First-principles data

PET-OMat-S (machine-learned potential) run on tetragonal In4GaAl3Sb8 in P-4m2 finished: volume per atom = 33 A^3/atom
DFT (PBEsol) run on trigonal MoRuIrO6 in P3m1, (0001) in-plane biaxial strain of +0.5% finished: volume per atom = 10 A^3/atom
DFT (PBEsol) run on rhombohedral Al4PAs2Sb in R3m, 1.5 GPa finished: volume per atom = 23 A^3/atom
HSE06 hybrid DFT run on tetragonal CaCu3B in P4mm finished: volume per atom = 14 A^3/atom
r2SCAN meta-GGA run on MoV in Pm-3m finished: volume per atom = 14 A^3/atom
DFT (PBEsol) run on MgZnO2 in P-4m2, -1% uniaxial strain along [001] finished: volume per atom = 12 A^3/atom
PET-OMat-S (machine-learned potential) run on tetragonal ScRhPt2 in P4/mmm, uniaxial strain ε = -2% along [100] finished: volume per atom = 16 A^3/atom
r2SCAN meta-GGA run on tetragonal Sc4Au6CuAg in I4mm finished: volume per atom = 18 A^3/atom